DFT results

formula & symmetry & system & functional & remark & substitution energy [eV] \\
\hline
ordered InP$_{0.25}$As$_{0.25}$Sb$_{0.5}$ & P3m1 & Te$_\text{As}$, substituted fraction x = 1/4 & mBEEF & doubtful: it includes the strain energy of another functional's geometry & 0.3 \\
CrIrGa$_{2}$ & Fm-3m & Al$_\text{Ga}$, substituted fraction x = 1/16 & DFT-r2SCAN & - & -0.7 \\
trinickel silicide & Pm-3m & Zn$_\text{Ni}$, substituted fraction x = 1/24 & DFT-HSE06 & - & 0.1 \\
Ti3InN & R-3m & Ag substituting for Ti, 1 in 21 & DFT-PBEsol & - & 2.3 \\
Y$_{4}$Sb$_{3}$Bi & Pm-3m & As$_\text{Bi}$, substituted fraction x = 1/4 & DFT-PBEsol & - & -1.2 \\
Cu$_{2}$CdGeS$_{2}$Te$_{2}$ & Fmm2 & As$_\text{S}$, substituted fraction x = 1/8 & DFT-HSE06 & - & 1.5 \\
HgZn$_{2}$Te$_{3}$ & Cm & Bi$_\text{Te}$ (site 1 of 6), substituted fraction x = 1/18 & SCAN+rVV10 & doubtful: it includes the strain energy of another functional's geometry & 1.4 \\
TiCr2 & Fd-3m & As substituting for Cr, 1 in 16 & optB86b-vdW & doubtful: it includes the strain energy of another functional's geometry & -1.0 \\